Compound	Symmetry	Case	Method	Work function φ [eV]
(101) NbSn2 surface	I4/mcm	8.6 Å thick layer	optPBE-vdW	4.5
(100) CaRuSn surface	P4/nmm	11.3 Å thick layer	PBEsol	3.6
(110) LaNi3Zn2 surface	Cmcm	18.4 Å thick layer	HSE06	3.2
(010) Y2IrSi surface	Amm2	4.1 Å thick layer	PBEsol	3.0